Simulation summary

MgOsO4 (Cmmm)
functional: rev-vdW-DF2
computed electronic band gap: 0.15 eV

SrAs (Immm), (100) face, t_film = 9.1 Å
functional: HISS
computed electronic band gap: 0.82 eV

TaMo (C2/m), (100) face, t_film = 11.9 Å
functional: HISS
computed electronic band gap: 0.00 eV

CaY2Ru (P4/mmm), (110) surface, 9.6 Å film
functional: HISS
computed electronic band gap: 0.00 eV

CrNi2 (I4/mmm), (001) surface, 10.7 Å film
functional: MVS
computed electronic band gap: 0.00 eV

Mg2ZnBN3 (I4/mmm)
functional: HSE06
computed electronic band gap: 0.90 eV

Nb4W2Mo3 (P-3m1), (11-20) surface, 4.5 Å film
functional: HISS
computed electronic band gap: 0.00 eV

Ti2WGa2 (P4/mbm)
functional: TPSS
computed electronic band gap: 0.00 eV

AgAlO2 (I-42d), (110) face, t_film = 10.5 Å
functional: LDA
computed electronic band gap: 0.99 eV
experiment: bulk AgAlO2 (orthorhombic β, Pna21): band gap = 2.95 eV

TiAgIn (P63/mmc), (11-20) face, t_film = 4.6 Å
functional: HSE12s
computed electronic band gap: 0.00 eV

ordered Si0.5Ge0.25Sn0.25 (P2/m), (100) face, H-passivated thin film, t = 6.7 Å
functional: HSE06
computed electronic band gap: 0.96 eV

ordered Cd0.6Hg0.4Se0.2Te0.8 (Imm2)
functional: HSE06
computed electronic band gap: 0.74 eV

NbWMo3 (I4mm), (110) face, t_film = 8.9 Å
functional: HSE03+SOC
computed electronic band gap: 0.00 eV

Be2CuGaS4 (I-42m)
functional: HSE12s
computed electronic band gap: 3.53 eV

Rb2InBiBr5Cl (P1)
functional: PBEsol
computed electronic band gap: 1.24 eV

Zr2PdAl2 (P4/mbm), (100) face, t_film = 19.4 Å
functional: HSE12
computed electronic band gap: 0.00 eV